Computed values

ScMnO3 in P21/c, S substituting for O (site 1 of 3), 1 in 24 / DFT (LDA) (remark: not the ground state) / total spin moment per cell 32 μB / largest local magnetic moment (spin contribution) 3.861 μB
Si5CGe4 in I-4, V substituting for Si (next to 1 C), 1 in 15 / DFT-PBEsol / total spin moment per cell 1 μB / largest local magnetic moment (spin contribution) 0.893 μB